Formula	System	Functional	Remark	Arrhenius activation energy of the reaction from the adsorbed state (250 °C) [eV]	Log10 of the rate constant of the reaction from the adsorbed state in s⁻¹ (250 °C)	Log10 of the reverse rate constant in s⁻¹ (250 °C)	Log10 of the reaction probability per collision (250 °C)
amorphous HfO2 with 6.7 OH per nm²	reaction O-H* + Hf(NMe2)4 → O-Hf(NMe2)3* + HNMe2 (Hf(NMe2)4 = tetrakis(dimethylamido)hafnium) at a full inhibitor layer of trichloro(propyl)silane (bound by Si(nPr)Cl3 + H* → SiC3H7Cl2* + HCl; 2.5 per nm²), less one molecule per cell,, 1.19 nm² cell, gas at 10 Pa	transition-state theory on HSE06-D3(BJ)//r2SCAN+rVV10	not checked against measurements; a surface atom is drawn up, over an unknown barrier; from a constrained structure, not a true saddle; one patch of a glass that a learned potential made; the top may be a constrained point on the way into the layer; with estimated vibrations	1.27	-2.3	3.0	-11.5